Computed values

With LDA, we obtain for the (112̄0) facet of hexagonal UHg₂ in #191 (5.1 Å film) a work function Φ of 4.31 eV.

Calculations on the (100) facet of orthorhombic Zr₃GeO in #63 (7.0 Å film) with EV93 yield a work function Φ of 2.71 eV.

Calculations on the (001) surface of Hf2Sn in I4/mmm (9.6 Å film) with vdW-DF-C09 yield a work function Φ of 3.39 eV.

Calculations on the (112̄0) facet of rhombohedral Zr₂GaN in #160 (6.4 Å film) with PBEsol yield a work function Φ of 3.06 eV.